compound; symmetry; system; theory; result
monoclinic AlCo6Fe5; C2/m; -; PBEsol+DMFT; "maximum PM-phase persistent d-shell moment 2.473 μ_B; maximum equal-time d-shell moment 2.714 μ_B"
V3Te; Pm-3n; I substituting for Te, 1 in 8; PBEsol+DMFT; "maximum PM-phase persistent d-shell moment 0.178 μ_B; maximum equal-time d-shell moment 1.924 μ_B"
cubic Co4MnY; F-43m; -; PBEsol+DMFT; "maximum PM-phase persistent d-shell moment 3.842 μ_B; maximum equal-time d-shell moment 3.942 μ_B"
cubic Ga6NiLa2; Fm-3m; -; PBEsol+DMFT; "maximum PM-phase persistent d-shell moment 0.036 μ_B; maximum equal-time d-shell moment 1.000 μ_B; quasiparticle mass enhancement factor m*/mb 1.054"
rhombohedral FeMn3Hf2; R-3m; neutral hafnium on the iron site (HfFe), 24 atoms per supercell; PBEsol+DMFT; "maximum PM-phase persistent d-shell moment 1.088 μ_B; maximum equal-time d-shell moment 2.304 μ_B"
orthorhombic Cu2Fe3Ni3; Cmmm; -; PBEsol+DMFT; "maximum PM-phase persistent d-shell moment 2.397 μ_B; maximum equal-time d-shell moment 2.654 μ_B"
delafossite CoPdO2; R-3m; palladium-site rhodium (RhPd), x_Rh = 25%; PBEsol+DMFT; "maximum PM-phase persistent d-shell moment 0.554 μ_B; maximum equal-time d-shell moment 1.416 μ_B"
monoclinic SnMnS4; P2/m; 2D slab, N = 2 layers; PBEsol+DMFT; "maximum PM-phase persistent d-shell moment 3.133 μ_B; maximum equal-time d-shell moment 3.370 μ_B"
tetragonal Pt2Nb; I4/mmm; -; PBEsol+DMFT; "maximum PM-phase persistent d-shell moment 0.091 μ_B; maximum equal-time d-shell moment 1.685 μ_B; quasiparticle mass enhancement factor m*/mb 1.074"
trigonal MgH6Cu3O6Cl2; P-3m1; neutral native chlorine interstitial (Cl_i), 36 atoms per supercell; PBEsol+DMFT; "maximum PM-phase persistent d-shell moment 0.789 μ_B; maximum equal-time d-shell moment 0.938 μ_B"
tetragonal InRu2Ta; P4/mmm; indium-site germanium (GeIn), sublattice concentration 1/8; PBEsol+DMFT; "maximum PM-phase persistent d-shell moment 0.120 μ_B; maximum equal-time d-shell moment 1.475 μ_B"
monoclinic Sn3GaCuO8; Cm; neutral copper on the tin site (CuSn) (site 1 of 2), 26 atoms per supercell; PBEsol+DMFT; "maximum PM-phase persistent d-shell moment 0.965 μ_B; maximum equal-time d-shell moment 0.992 μ_B"
monoclinic Al6MoNb; C2/m; -; PBEsol+DMFT; "maximum PM-phase persistent d-shell moment 0.400 μ_B; maximum equal-time d-shell moment 1.750 μ_B; quasiparticle mass enhancement factor m*/mb 1.491"
tetragonal CuPtCo(100); I4mm; 4.0 Å slab; PBEsol+DMFT; "maximum PM-phase persistent d-shell moment 1.736 μ_B; maximum equal-time d-shell moment 1.925 μ_B; quasiparticle mass enhancement factor m*/mb 4.914"
monoclinic TiSe3; P21/m; -; PBEsol+DMFT; "maximum PM-phase persistent d-shell moment 0.000 μ_B; maximum equal-time d-shell moment 1.509 μ_B"
Pd2AgSn; C2/m; -; PBEsol+DMFT; "maximum PM-phase persistent d-shell moment 0.009 μ_B; maximum equal-time d-shell moment 0.647 μ_B; quasiparticle mass enhancement factor m*/mb 1.016"